Simulation summary

crystal, symmetry, theory, remark, result
NiAl(110) on KBr(001) (rock salt structure), -, r2SCAN+rVV10, this method failed a lab check: a work of adhesion's change between two substrates, work of separation W_sep 0.280 J/m^2; adhesion energy Wad (capped at twice the metal's surface energy) 0.277 J/m^2; wetting angle 149 deg
hexagonal GdInO3(10-10)/rhombohedral Ca2AsI(10-14) interface, -, r2SCAN+rVV10, -, work of separation W_sep 1.50 J/m^2; minimum atom–atom distance between film and substrate 2.23 Å; interface dipole barrier -0.946 eV
C54 TiGe2, Fddd, r2SCAN+rVV10, -, work of adhesion to the MgO(001) surface from r2SCAN with the rVV10 van der Waals correction 1.07 J/m^2
monoclinic Ba3P14(010)/tetragonal Ga2AsP(100) [zincblende (110)] interface, -, r2SCAN+rVV10 with HSE06 band edges, -, valence band offset (film relative to the substrate) -0.649 eV; conduction band offset (film relative to the substrate) 0.0261 eV
1L-BiOBr/1L-MoTe2, -, HSE06 with r2SCAN's spin-orbit shift, -, calculated band gap Eg of the bottom layer 1.37 eV; calculated band gap Eg of the top layer 3.08 eV
cubic Al(110)/orthorhombic Bi2S3(100) interface, -, r2SCAN+rVV10, -, minimum atom–atom distance between film and substrate 2.37 Å; interface dipole barrier -0.00479 eV
rhombohedral Bi(01-15)/tetragonal Pa(101) interface, -, r2SCAN+rVV10, -, work of separation W_sep 1.58 J/m^2; minimum atom–atom distance between film and substrate 3.15 Å; contact potential difference Φ(film) − Φ(substrate) 0.509 eV
Fm-3m Pt(100) on P63/mmc YCuO2(11-22), -, r2SCAN+rVV10, -, minimum atom–atom distance between film and substrate 2.07 Å; interface dipole barrier 2.12 eV